Calculated properties

[r2SCAN with semicore states] amorphous Ga-Zn-O with Ga:Zn = 5:1, Ga atom (bonded to 5 O at 1.90 to 1.98 Å), pristine, quenched model 3 (remark: such values missed their lab check; a learned potential made the glass): quadrupole coupling C_Q of ⁷¹Ga = -14.9 MHz
[DFT (r2SCAN)] amorphous In-Ga-O with In:Ga = 1:2, Ga atom (with a share of the trapped electrons; neighbours O at 1.87, 1.96 and 2.21 Å; nearest metal In at 2.68 Å; 1.25 Å from the defect) at an O vacancy (charge 0; the missing O was bonded to 1 In and 2 Ga; nearest metals Ga at 1.2 Å, In at 2.2 Å, Ga at 2.6 Å, Ga at 2.8 Å and Ga at 3.5 Å) (remark: such values missed their lab check; a learned potential made the glass): quadrupole coupling C_Q of ⁷¹Ga = 31.2 MHz, field-gradient asymmetry η = 0.34
[LAK on r2SCAN geometries] amorphous Ga-Zn-O with Ga:Zn = 2:1, Ga atom (bonded to 4 O; 3.76 Å from the defect) at an O vacancy (charge +2; the missing O was bonded to 2 Ga and 1 Zn; nearest metals Zn at 1.9 Å, Ga at 1.9 Å, Ga at 3.0 Å, Zn at 3.3 Å and Ga at 3.5 Å) (remark: such values missed their lab check; a learned potential made the glass): quadrupole coupling C_Q of ⁷¹Ga = -15.6 MHz
[LAK on r2SCAN geometries] amorphous indium gallium zinc oxide with an atomic ratio of In:Ga:Zn = 1:4:1, Ga atom (bonded to 4 O at 1.82 to 1.85 Å) (the lower in coupling of 2 such), pristine, quenched model 4 (remark: such values missed their lab check; a learned potential made the glass): quadrupole coupling C_Q of ⁷¹Ga = -11.8 MHz